{"compound": "a 2-atom Mo cluster on TiN(111), with a full layer of NH in the places of the next N", "system": "lowest form found, unreacted with the surface", "method": "RPBE", "remark": "the same calculation in r2SCAN+rVV10 missed its lab check; rests on an intact structure that is metastable against reacting with the surface; an idealized termination", "energy gain per atom on clustering of isolated adatoms (positive if clustering is favorable) [eV]": 0.17, "binding energy of one atom to the rest of the adsorbed cluster, relative to an isolated adatom (positive if bound) [eV]": 0.34, "formation energy per atom relative to the bulk metal [eV]": 3.02, "per-atom atomization energy of the supported cluster, to free atoms and the bare surface [eV]": 2.63}
{"compound": "Cu_2/α-cristobalite SiO2(101) with 4.9 single Si–OH groups per nm²", "system": "lowest form found, unreacted with the surface", "method": "r2SCAN+rVV10", "remark": "this method missed its lab check", "energy gain per atom on clustering of isolated adatoms (positive if clustering is favorable) [eV]": 1.15, "binding energy of one atom to the rest of the adsorbed cluster, relative to an isolated adatom (positive if bound) [eV]": 2.29, "formation energy per atom relative to the bulk metal [eV]": 2.31, "per-atom atomization energy of the supported cluster, to free atoms and the bare surface [eV]": 1.83}
{"compound": "Zn4 cluster on H-terminated Si(111) (one H per top Si atom)", "system": "lowest form found, unreacted with the surface", "method": "DFT-PBEsol", "remark": "the same calculation in r2SCAN+rVV10 missed its lab check", "energy gain per atom on clustering of isolated adatoms (positive if clustering is favorable) [eV]": 0.36, "binding energy of one atom to the rest of the adsorbed cluster, relative to an isolated adatom (positive if bound) [eV]": 0.70, "formation energy per atom relative to the bulk metal [eV]": 1.15, "per-atom atomization energy of the supported cluster, to free atoms and the bare surface [eV]": 0.44, "fragmentation energy, N → 2 + 2 atoms, both fragments adsorbed [eV]": 1.03}